{"compound": "GaScSb2", "space_group": "P3m1", "method": "DFT-PBE", "calculated direct band gap [eV]": 0.723}